## TaNi2Pt [I-4m2]
DFT (r2SCAN) results
maximum ρλ over the transport axes: 13.9 ×10⁻¹⁶ Ω m²

## ScPd2Ga [Fm-3m]
DFT (r2SCAN) results
λ_dip (reflectance): 520 nm
reflectance at the dip: 26 %

## Ir2PdAl3 [P4/mmm, #123]
DFT (r2SCAN) results
D(EF): 0.17 per eV per atom

## C16H24N6O22 [P-1, #2]
r²SCAN+rVV10 results
effective mass of holes at 10° to the ab-plane normal: 4.5 m_0
hole effective mass at 9° from the b axis: 20 m_0
hole effective mass at 13° from the normal to the bc plane: 36 m_0